crystal; space group; case; lab value; theory; result
Ba2SnS3; P-3m1; -; -; DFT-PBEsol; "C13 40.88 GPa; C33 73.13 GPa; C44 38.21 GPa; Poisson's ratio (Hill) 0.286; polycrystalline P-wave velocity 4.270 km/s; polycrystalline transverse sound velocity 2.336 km/s"
TiSiC2; Pmn21; -; -; HSEsol; computed minimum direct band gap 1.922 eV
Ca2BiSbO6; R-3; at the lattice parameters of Ba2BiSbO6; -; DFT-HSE06; "mean nearest-neighbour (NN) spacing 2.163 angstrom; avg. NN distance at the Ca site (3 neighbors) 2.444 angstrom"
CsBe4P3; P4/mmm; -; -; DD-r2SCANH; computed band gap E_g 1.8 eV
aluminum diboride; P6/mmm; -; -; PET-OMAD-S (machine-learned potential); "C44 26.81 GPa; Poisson's ratio (Hill) 0.262"
Sr4Ir2Pt2CN3; Fmmm; -; -; r2SCAN+SOC; ΔE_f -0.7 eV atom⁻¹
PtGe; R-3m; -; -; DFT-PBEsol; "electronic DOS in a window of about ±0.2 eV centered on the Fermi energy 0.345 states/eV per atom; mean Fermi velocity ⟨v_F⟩ 10.12 10⁵ m/s; direction-averaged Drude plasma frequency 7.653 eV; free-carrier plasma energy in the ab plane 7.914 eV; intraband plasma frequency ω_p (E ∥ c) 7.104 eV; direction-averaged ρλ 9.188 10⁻¹⁶ Ω m²"
SrSn2Te3; P-3m1; -; -; DFT-r2SCAN; direction-averaged hole mass m_h (harmonic mean) 0.173 m_e
BaPb2SnTe4; P4/mmm; -; -; optB88-vdW; direction-averaged hole mass m_h (harmonic mean) 0.223 m_e
Ti2PtNiGe2; R3m; +2% strain applied along the [0001] axis; -; DFT-r2SCAN; atomic volume 16 A^3/atom
Ta2VC; P63/mmc; -; -; HLE17; computed band gap E_g 0.0 eV
C; Fd-3m; +1.5% biaxial strain in the (110) plane; unstrained C (diamond, Fd-3m): smallest direct gap 7.3 eV (Γ25'v to Γ15c); DFT-HSE06; computed minimum direct band gap 6.582 eV
TiAu2; P4/nmm; -; -; PET-MAD-S 1.6 (machine-learned potential); "Voigt–Reuss–Hill shear modulus 39.05 GPa; polycrystalline Young's modulus (Hill) 106.4 GPa; C11 142.5 GPa; C12 122.8 GPa; C13 112.8 GPa; C33 179.7 GPa"
RbCsMgCl4; I4mm; -; -; DFT-r2SCAN; atomic volume 30 A^3/atom
CrReNi8; P4/m; -; -; PBEsol+DMFT; computed band gap E_g 0.0 eV
Na2AlGaSe4; I-4; -; -; DFT-PBEsol; static relative permittivity 9